First-principles data

* Ca2OBrI [C2/m]: GGA-PBEsol bulk modulus B_0 25 GPa
* NbPtS3Se [P3m1]: r²SCAN+D3(BJ) bulk modulus B_0 51 GPa
* TiSi3O8 [P2/m]: r2SCAN meta-GGA bulk modulus B_0 289 GPa
* Rb2BaThS4 [P2/m]: GGA-PBEsol bulk modulus B_0 36 GPa
* YZn2Al [R-3m]: GGA-PBEsol bulk modulus B_0 76 GPa
* Ta4Cr3 [I4/mmm]: r2SCAN meta-GGA bulk modulus B_0 225 GPa
* Pt2CdCu [P4/mmm]: MACE-MPA-0 (machine-learned potential) bulk modulus B_0 162 GPa
* InSbSSe2 [P3m1]: HSE06+D3(BJ) bulk modulus B_0 45 GPa